r2SCAN meta-GGA gives glassy La23.6Hf16.4O43.1N16.8 (remark: a learned potential made the glass) an ε(0) of 24.900.

r2SCAN+rVV10 gives glassy silicon-antimony-tellurium (15 at.% Si, 21 at.% Sb and 64 at.% Te) (remark: a learned potential made the glass) a density of 5.18 g/cc.

r2SCAN meta-GGA gives amorphous Fe48Co22Si19P11 (remark: a learned potential made the glass) a vibrational specific heat (harmonic, T = 500 K) of 0.494 J g⁻¹ K⁻¹ and a vibrational specific heat (harmonic, T = 600 K) of 0.500 J g⁻¹ K⁻¹.

r2SCAN+rVV10 predicts that amorphous Zn74Mg15Ge11 oxide (remark: a learned potential made the glass) has a density of 5.03 g/cc.